DFT results

180° polarization domain wall on the (010) plane of orthorhombic ZrO2 (space group No. 29, Pca2_1), reversed tetragonal pattern, in-register polar layers, locally Pbca, under -2% biaxial strain across the polar axis by HSE06 on r2SCAN+rVV10 geometries (remark: not checked against measurements) => calculated band gap (of a single domain, on the supercell's k-mesh) 5.51 eV, calculated band gap (with the walls, on the supercell's k-mesh) 5.48 eV, E_VBM − E_VBM(single domain) -0.01 eV, CBM shift with respect to the single domain -0.04 eV
monoclinic Hf0.5Zr0.5O2, space group P21/c, with Ce substituted on 12.5% of the cation sublattice, 0 GPa, Hf14Zr14Ce4O64 quasirandom supercell, single configuration by LDA (remark: not checked against measurements) => calculated band gap (counting any defect levels) 2.18 eV
Ge-doped zinc-blende AlN (18.8% of cation sites) with 6.25% compensating cation vacancies, 0 GPa, Al36Ge9N48 quasirandom supercell, single configuration by r²SCAN (remark: the same calculation in HSE06 missed its lab check) => calculated band gap (counting any defect levels) 2.27 eV
monoclinic (P21/c) ZrO2 with Sc on 6.25% of the cation sites and Mo on 3.12% of the cation sites, stress-free, one quasi-random Zr29Sc2MoO64 cell by HSE (remark: not checked against measurements) => calculated band gap (counting any defect levels) 3.31 eV
perovskite-structured BaTiO3, (001) film at +1% biaxial strain, space group Amm2 by GGA-PBEsol (remark: not checked against measurements) => calculated band gap 2.20 eV
tetragonal (P42/nmc) ZrO2 with Y on 6.25% of the cation sites, compensating vacancies on 1.56% of the O sites and uncompensated vacancies on 3.12% of the O sites, stress-free, one quasi-random Zr30Y2O61 cell by r2SCAN+rVV10 (remark: not checked against measurements) => calculated band gap (counting any defect levels) 1.34 eV
Al,Ce-codoped m-Hf0.5Zr0.5O2 (P21/c), 6.25% Al and 3.12% Ce per cation site, compensating V_O on 1.56% of O sites, 0 GPa, Zr15Hf14Al2CeO63 quasirandom supercell, single configuration by HSE06 on r2SCAN+rVV10 geometries (remark: not checked against measurements) => calculated band gap (counting any defect levels) 3.91 eV
wurtzite Al0.75Sc0.25N doped with Hf (6.25% of cation sites), charge-compensated by cation vacancies (2.08% of cation sites), (0001) film, in-plane biaxial strain 0%, a single quasi-random Al32Sc12Hf3N48 configuration by HSE06 on r2SCAN+rVV10 geometries (remark: this method missed its lab check) => calculated band gap (counting any defect levels) 3.69 eV